Compound, Space group, Case, Theory, Remark, Result
PtGe3Se4Te4, #8, -, optB88-vdW, doubtful: it includes the strain energy of another functional's geometry, enthalpy of mixing ΔH_mix from the P21/m end members PtSeTe and GeSeTe 39.25 meV/atom
Zn4SSe3, #156, P = 6 GPa, Stillinger-Weber (force field), without LO-TO splitting, highest Γ-point phonon frequency 468 cm⁻¹